First-principles data

At the LDA level, trigonal Al2In4PSb5 (P3m1, No. 156) (+1.5% biaxial strain in the (0001) plane) shows a computed energy gap of 0.00 eV.
According to HSE06+D3(BJ), 1T-Se2Zr has a computed energy gap of 0.96 eV. Experiment gives it a band gap of 1.2 eV.